| formula | space group | theory | remark | enthalpy of mixing ΔH_mix from the Fm-3m end members RbH and CsH [meV atom⁻¹] |
|---|---|---|---|---|
| ordered Cs0.25Rb0.75H | Pm-3m, cubic | r2SCAN | - | 10.69 |
| ordered Cs0.5Rb0.5H | P4/mmm, tetragonal | SCAN | doubtful: it includes the strain energy of another functional's geometry | 13.37 |